Calculated properties

WMo$_3$O$_{12}$ (#8) by HSE06 (remark: doubtful: it includes the strain energy of another functional's geometry) -> formation energy referenced to the P21/m phases of MoO$_3$ and WO$_3$ 1.883 meV/atom